Computed values

Within HSE06+BSE, MgSiO3 post-perovskite (space group Cmcm) is found to have a n_BSE(589 nm) of 1.856. Measurements on MgSiO3 (clinoenstatite) find a refractive index of 1.66 (at 589 nm, single listed index). SrCa3F8 (space group No. 221) was studied in G0W0+BSE, where its n_BSE(589 nm) equals 1.516. Within HSE06+BSE, B4CO4 (space group No. 82) (under 5 GPa pressure) is found to have a n_BSE(589 nm) of 1.952. LuSBr (space group Pmmn) was studied in HSE06+BSE, where its n_BSE(589 nm) equals 2.437.